Computed values

PET-OMat-S (machine-learned potential) gives monoclinic Fe5Mn2Ni5 (space group C2/m) an atomic volume of 11 Å³/atom.
GAM predicts that a neutral O interstitial in Ni5Ga6 (space group C2/m) (33-atom cell) has a density of electronic states g(E) within roughly 0.4 eV on either side of the Fermi level of 0.394 states/eV per atom.
PET-OMat-S (machine-learned potential) predicts that Ta12Os3Ru (space group I4/mmm) has a polycrystalline shear wave velocity of 2.328 km/s and an elastic Debye temperature θD of 300.9 K.
DD-RSH-CAM predicts that a substitutional cadmium impurity at the mercury site (Cd_Hg) in trigonal mercury polonide (space group P3121) (16.7% Cd) has a calculated largest gap near EF of 0.613 eV and a calculated electronic gap between occupied and empty levels of 0.613 eV.
TM predicts that the (100) surface plane of monoclinic PtCuAl4 (space group C2/m) (20.2 Å film) has a density of electronic states g(E) within roughly 0.2 eV on either side of the Fermi level of 0.380 states/eV per atom.
r2SCAN+D3(BJ)-ATM predicts that a neutral rhodium vacancy defect (Vac_Rh) in rhombohedral Ca2RhPt3 (space group R-3m) (24-atom cell, from the pure elements) has a ΔEf of 1.6 eV.
N12 predicts that orthorhombic Lu3Sc3Al2N (space group Fmm2) has an E_f of -0.6 eV/atom.
MN12-SX gives Mg3BN3 (space group P4/mmm) a strong-absorption edge at α = 10 × 10⁴ cm⁻¹ of 4.492 eV, a spectral reflectance at 589 nm of 13.62 %, a refractive index at a wavelength of 589 nm of 2.167, an optical extinction coefficient at a wavelength of 589 nm of 0.064, a refractive index at a wavelength of 193 nm of 2.304 and an optical extinction coefficient at a wavelength of 193 nm of 0.497.